With r2SCAN meta-GGA, we obtain for La2AuAl3 (P63/mmc) an Au–Al nearest-neighbor distance of 2.78 Å and a minimum La–La interatomic distance of 3.03 Å.